Calculated properties

Within r2SCAN, ScPd2Ge in Fm-3m is found to have a shear modulus of 13 GPa and a Young's modulus of 37 GPa.
cubic LiMn2Zn in F-43m, cubic was studied in r2SCAN, where its shear modulus equals 36 GPa and its Young's modulus equals 91 GPa.